Calculated properties

Calculations on Sc3RhGaAl2Ge2 (Amm2) with rev-vdW-DF2 (remark: doubtful: it includes the strain energy of another functional's geometry) yield a ΔE_f of -0.8 eV atom⁻¹.
Calculations on AlGaS2I2 (Pc) with LAK (remark: doubtful: it includes the strain energy of another functional's geometry) yield a ΔE_f of -1.0 eV atom⁻¹.
Calculations on LaIr2PdAl4 (R-3m) with HSE06 hybrid DFT (remark: doubtful: it includes the strain energy of another functional's geometry) yield a ΔE_f of -1.0 eV atom⁻¹.
Calculations on the Pd-Ag compound PdAg8 (I4/mmm) with DFT (PBEsol) yield a ΔE_f of 0.0 eV atom⁻¹.